Simulation summary

Formula; Symmetry; Case; Theory; Result
HgGaAlSiAs₄; P222; (101) surface; r2SCAN; surface energy γ 0.6 J/m2
Y2CF2; P63mc; -; r2SCAN; net magnetic moment μ 0.0 Bohr magnetons per atom